Simulation summary

| formula | case | theory | result |
|---|---|---|---|
| ZB ZnO containing 16.7% lithium and 16.7% aluminum (cation basis) | zero external stress, random alloy modelled by one Zn₃₂Li₈Al₈O₄₈ SQS | r²SCAN+rVV10 | effective coordination number of Zn 3.8; mean bond length of Zn 1.957 Å; effective coordination number of Al 4.0; mean bond length of Al 1.780 Å; effective coordination number of Li 3.8; mean bond length of Li 1.937 Å |
| Mn-doped layered hexagonal ZnO (25% of cation sites, layers held flat) | zero external stress, random alloy modelled by one Zn₃₆Mn₁₂O₄₈ SQS | r²SCAN+rVV10 | effective coordination number of Zn 4.4; mean bond length of Zn 2.032 Å; effective coordination number of Mn 4.8; mean bond length of Mn 2.102 Å; effective coordination number of O 4.5; mean bond length of O 2.049 Å |